DFT results

DFT (PBEsol) run on Mg3Ga2Al (Ibam), (010) surface, 21.3 Å film (remark: doubtful) finished: density of states N(E) averaged over approximately E_F ± 0.2 eV = 0.327 states/eV per atom